Simulation summary

r2SCAN+rVV10 gives HfCl2I2 (No. 13) a volume of 34.4 Å³ per atom.